Computed values

Compound & Space group & Theory & Formation enthalpy [eV/atom] \\
\hline
SrPt2Cu3 & P6/mmm & r2SCAN & -0.4 \\
AlGa₁₀Mg₆ & P-31m, #162 & r2SCAN & 0.0 \\
RbCsGeS₃ & C2/m, #12 & r²SCAN+rVV10 & -1.1 \\
TiMnKS₃ & P-1, #2 & r2SCAN & -1.4 \\